## In₅GaSb₆ (C222), (010) in-plane biaxial strain of +2%
r2SCAN results
distance from Sb to its farthest first-shell neighbor: 2.868 Å
strain component in the direction normal to (010): -2.059 %

## LaInAl₂O₆ (R32)
SevenNet-l3i5 (machine-learned potential) results
mean atomic volume: 11 A^3/atom